Calculated properties

compound; space group; case; method; remark; result
transition state for the gas-phase addition reaction MoO2Br2 + HBr → MoO(OH)Br3; -; singlet pathway; ωB97X-D3(BJ); -; "length of the H-Br bond being cleaved 1.73 Å; breaking-bond H-Br MBO 0.46; forming Mo–Br bond length 2.94 Å; Mayer bond order of the forming Mo-Br bond 0.51; forming H–O bond length 1.19 Å; Mayer bond order of the forming H-O bond 0.46"
α-cristobalite SiO2(101) slab with single (Q3) silanols at a coverage of 4.9 nm⁻²; -; "surface O atom (bonded to Si, and to Si of the adsorbate; 0.3 Å below the adsorbate-free surface's top heavy atom) beside the adsorbed product of the step O-SiMe(OMe)2* + O3 → O-Si(OMe)2(OOOMe)* (earlier: SiMe(OMe)3 binds at O-H and loses OMe as MeOH), areal coverage of 0.61 per square nanometer"; r2SCAN+rVV10; the product may have lower forms; "O-Si bond distance 1.62 Å; distance from surface O to the bonded Si atom of the adsorbate 1.60 Å"
bare θ-TaN(0001), ending in Ta; -; "O atom (in C3H7O; bonded to C, and to 3 Ta of the surface) of reacted iPrOH (split into C3H7O (on Ta) and H (on Ta)), areal coverage of 1.12 per square nanometer"; PBEsol ΔSCF on r2SCAN+rVV10 geometries; "its lab check passed, but had no case like this; the surface is metastable, as it has a lower form; other products may be lower"; O 1s core-level binding energy relative to E_F (calibrated against one experimental peak) 532.72 eV
reaction Ni(acac)2(g) → Ni(s) + 9/2 C(s) + 2 CO2(g) + 7/2 CH4(g); -; acac: acetylacetonate; rev-vdW-DF2; this method missed its lab check, putting depositions too far uphill; "reaction energy without zero-point or thermal corrections -2.75 eV; Gibbs reaction energy at 200 °C, all gases at 1 bar each -5.83 eV; Gibbs reaction energy at 300 °C, all gases at 1 bar each -6.41 eV; Gibbs reaction energy at 400 °C, all gases at 1 bar each -6.97 eV"
interstitial H near the interface of Al2O3 on Al0.25Ga0.75N(0001); -; 5.1 Å into the amorphous Al2O3 from interface 1, the Ga face, (0001), of Al0.25Ga0.75N against Al2O3, bonded to 1 O at charge +1, bonded to 2 Al at charge -1; DFT-r2SCAN; "one site in one model; one charge is only metastable; the H stays a proton, with its electrons on the stack's own atoms; the same calculation in HSE06 missed its lab check"; E(+1/0) − E_V, with E_V of Al0.25Ga0.75N 4.23 eV
ligand-exchange pathway from Pt(CH3)2(CO)2 + SiCl(CH3)3 to Pt(CH3)Cl(CO)2 + Si(CH3)4 in the gas phase; -; -; PBE0-D3(BJ)//ωB97X-D3(BJ); not checked against measurements; enthalpy of the singlet transition state relative to the separated reactants at 298 K 196.4 kJ/mol
two-layer ZrSSe on SnSe2 heterostructure in the AbC AcB stacking, with S-Zr-Se sequence from the bottom in the top layer; -; bottom-up stacking notation, uppercase anions, strained into a commensurate 1×1 cell; DFT (LDA); not checked against measurements; "perpendicular distance between facing atomic planes of neighbouring layers 2.923 Å; ΔV (top vacuum − bottom vacuum) -126.7 mV; ω_shear (rigid layers) 11.7 cm⁻¹; rigid-layer breathing mode frequency 31.1 cm⁻¹"
amorphous In-Ga-Zn-O (In:Ga:Zn = 4:1:1); -; "O atom (of a hydroxyl; neighbours Zn at 2.06 Å (which has 4 O), Zn at 2.15 Å (4 O), In at 2.25 Å (6 O); H at 0.973 Å; 0.97 Å from the defect) at interstitial H (charge +1; as a hydroxyl; nearest metals Zn at 2.4 Å, Zn at 2.5 Å, In at 2.6 Å, Ga at 2.6 Å and Ga at 2.8 Å)"; r2SCAN with half a core hole; "such values missed their lab check; a learned potential made the glass"; "chemical shift of the O K absorption edge onset vs. the same atom with the defect absent 2.59 eV; O K-edge XAS centroid shift vs. the same atom in the defect-free structure 1.12 eV"
Nb(OH)Cl4 + H2O → Nb(OH)2Cl3 + HCl protolysis transition state in the gas phase; -; singlet pathway; ωB97X-D3(BJ); -; "forming H–Cl bond length 1.42 Å; Mayer bond order of the forming H-Cl bond 0.68"
bare monoclinic HfO2(-111); -; "C atom (in C3H5O2; bonded to 2 O and C) of reacted EtCOOH (split into C3H5O2 (on Hf) and H (on O)), coverage 0.76 per nm²"; r2SCAN on r2SCAN+rVV10 geometries; "other products may be lower; less sure, as electrons probably drifted into a level that the hole pulls down"; "Bader charge of C with the core hole (hole charge included) 0.48 e; increase in the adsorbate's Bader electron population with the core hole (an overestimate of the charge transfer) 0.29"
bare Rh(111); -; reaction BH3 → BH2* + H* (dissociative adsorption), 0.99 nm² cell; rev-vdW-DF2//r2SCAN+rVV10; "r2SCAN+rVV10 missed its lab check on barriers; a higher saddle may lie on the way; a lower path may exist; its electronic state is in doubt; other bonds change too; r2SCAN+rVV10's magnetism here may be an artefact; the saddle covers only a later part of the step; the saddle covers only part of the step"; activation energy for the back reaction 0.20 eV
reaction Al(CH3CH(CH2)CH3)2(Cp)* → Al(CH3CH(CH2)CH3)2* + (Cp)* on Al-terminated NiAl(100); -; -; optB88-vdW//rev-vdW-DF2; "the same calculation in rev-vdW-DF2 missed its lab check; the barrier may be far too high, as the path may not begin at the reactant's lowest pose; the path may not begin at the reactant's pose"; E_TS relative to the gas-phase reactant -1.75 eV
bare Ir(111) substrate; -; ordered monolayer of the alcohol C8H18O (R-OH → RO* + ½ H2, R = octyl), 1-molecule cell, 5.24 molecules/nm²; rev-vdW-DF2; not checked against measurements; work function of the surface without the monolayer 5.79 eV
the reaction AlCpCl* → Al(Cp)* + Cl* on Al/Rh-terminated RhAl(110); -; -; harmonic transition-state theory on r2SCAN+rVV10//rev-vdW-DF2; "the same calculation in rev-vdW-DF2 missed its lab check on barriers; an adsorbate's ring lies on the surface, and has nearly left its metal"; "log10 k_fwd (s⁻¹) at 200 °C 5.2; log10 k_fwd (s⁻¹) at 300 °C 6.8; log10 k_fwd (s⁻¹) at 400 °C 7.9"
aqueous oxidation of the Si-B bond of SiH2(OH)-BH3⁻ (a cluster model of boron-doped silicon) by H2SO5; -; 3 extra waters included explicitly, relative to the preassociated etchant at 1 M, multistep oxidation path; r2SCAN-D4/SMD//B3LYP-D4; this method missed its lab check; "Gibbs energy of the fourth transition state relative to the separated reactants (B-O forms, Si-B breaks, O-O breaks and 2 H transfers, 25 °C) 14.0 kJ/mol; ΔG of the product complex vs. separated reactants (25 °C) -482.7 kJ/mol"
reaction Co(Me-amd)2(g) + 7 CH3CH2OH(g) → Co(s) + 7 CH3CHO(g) + 2 N2(g) + 8 CH4(g); -; Me-amd: N,N'-dimethylacetamidinate; ωB97M(2) with measured sublimation enthalpies; the same calculation in ωB97M-V missed its lab check; reaction enthalpy at 298 K -2.62 eV
ordered Hf0.5Zr0.5O2; Pc, No. 7; O self-interstitial (O_i), total spin moment of 0 μB in the +2 charge state and 1 μB in the +1 charge state, with a metastable structure in the +1 charge state; DD-r2SCAN; "one charge is never the lowest (negative U); the carrier changes its orbital on the way; the host also self-traps holes; from an extrapolated curve; such barriers missed their lab check, and real ones can be far lower"; Marcus hole-capture barrier, q = +1 0.20 eV
tetragonal ZrSiO4; I41/amd, No. 141; complex of N on the O site and P on the Si site (N_O–P_Si), defect charge 0, Cs point symmetry; PBEsol at r2SCAN's lattice; -; d(N–P) at the defect 1.567 Å
entrance-channel complex of the gas-phase protolysis reaction Cu(acac)2 + CH3CH(CH3)OH = Cu(CH3CH(CH3)O)(acac) + Hacac; -; "doublet; Hacac: acetylacetone (enol), acac: acetylacetonate"; ωB97X-D3(BJ); -; "S_rel (298 K, 1 bar, separated reactants as zero) -165.8 J/(mol K); q_Hirshfeld (first reactant fragment) -0.06 e; net spin population (α − β) on the first reactant moiety 1.00"
atomic Ni adsorbate on Si-terminated NiSi2(111) with a preadsorbed Si density of 15.6 per nm²; -; surface cell area 1.15 nm²; rev-vdW-DF2; -; shortest interfacial Ni–Si bond, adsorbate Ni to surface Si 2.28 Å
a single Pt adatom at a close-packed step of Al(100); -; -; DFT-PBEsol; the same calculation in r2SCAN+rVV10 missed its lab check on barriers; "upper-terrace diffusion barrier (hopping) 0.035 eV; E_a for hopping along the step foot 0.779 eV; step-descent barrier by hopping, from the upper step edge 2.047 eV; E_ES (hopping), descent saddle relative to terrace saddle 0.101 eV; energy barrier for an adatom at the upper step edge to descend by exchange with a step-edge atom 0.338 eV; E_ES (exchange), descent saddle relative to terrace saddle -1.608 eV"
2H-AlN; -; complex of Be on the Al site and C on the N site (Be_Al–C_N), charge +1, spin 1/2, about Cs symmetry, nucleus: Al with 3 N at 1.86 to 1.88 Å and 1 C at 1.94 Å, 1.94 Å from the atom with the most spin; DD-PBE0 on HSE06 geometries; this charge is never the stable one; "e²qQ/h of ²⁷Al 3.88 MHz; net unpaired spin inside the atomic Voronoi polyhedron 0.009 electrons"
3C-SiC; -; Fe on the Si site (Fe_Si), 3C polytype, charge +1, spin 1/2, about D2d symmetry, nucleus: Si with 4 C at 1.88 to 1.92 Å, 3.09 Å from the atom with the most spin, mean of 4 alike; PBEsol on HSE06 geometries; "the ground state is unsure; may be spin-contaminated; not a gapped ground state in this method"; net unpaired spin inside the atomic Voronoi polyhedron 0.009 electrons
Cl diffusion along the Mo Σ13(510)[001] symmetric tilt GB (bcc); -; -; DFT-PBEsol; the same calculation in r2SCAN missed its lab check; sum of migration energy along [001] and any defect formation energy 1.25 eV